formula  space group  theory  remark  result
WTi₇C₈  P4₃32, cubic  r2SCAN meta-GGA  -  bulk modulus B 281 GPa
Pb2ThO4  I4/mmm  HSE06 hybrid DFT  -  calculated direct band gap 3.02 eV
Au₂Pt₃Ni₂  I4/mmm, tetragonal  r2SCAN meta-GGA  the magnetic order is undecided  magnetic moment 0.00 μB/atom
BeGdGe  P6₃/mmc, hexagonal  r2SCAN meta-GGA  -  E_f -0.72 eV per atom